Simulation summary

Calculations on the reaction SiHCl3(g) → SiHCl2* + Cl* (dissociative adsorption) at the two atoms of one dimer (bare Ge and bare Ge) on otherwise H-covered Si(001) with a (2×1) reconstruction (2.36 nm² cell) with rev-vdW-DF2//r2SCAN+rVV10 (remark: not checked against measurements) yield an adsorption energy before reaction (negative if bound) of -0.39 eV and a product energy referenced to the separated reactants of -1.48 eV. With r2SCAN meta-GGA, we obtain for a Ga atom (bonded to 4 O; 3.96 Å from the defect) at an O vacancy holding one H (charge +1; as H on metal; the missing O was bonded to 3 Ga; nearest metals Ga at 1.8 Å, Ga at 1.8 Å, Ga at 2.2 Å, Ga at 3.5 Å and Ga at 3.9 Å) in amorphous ternary oxide containing indium and gallium in a mole ratio of 1 to 5 (remark: not checked against measurements; a learned potential made the glass; without the cell's charged background, about 0.2 eV higher per unit of positive charge; with the core hole its sign may differ) an initial-state ΔBE(Ga 1s) vs. the Ga mean in the defect-free film of -0.03 eV and an initial-state gallium 1s core-electron binding energy minus that of the same atom without the defect of 0.08 eV.